DFT results

[r2SCAN+U] InCoCsF₆ in Imma: shortest Co–F distance = 1.98 Å, shortest In–F distance = 2.06 Å, shortest Cs–F distance = 3.07 Å